Calculated properties

| compound | space group | system | theory | theoretical direct gap Eg,dir [eV] | measured |
|---|---|---|---|---|---|
| ordered Sn0.125Si0.875 | Pmm2, No. 25 | on the lattice of GeSi7 | evGW0@r2SCAN | 0.826 | - |
| 2H-aluminium phosphide | - | -0.8% biaxial strain in the (0001) plane | HSE06 | 3.399 | unstrained AlP (F-43m): smallest direct gap = 3.56 eV (300 K) |
| CsInS2 | C2/c, No. 15 | - | HSE06 | 3.571 | - |
| CaAg2Se2 | P-3m1 | - | HSE12s | 1.636 | - |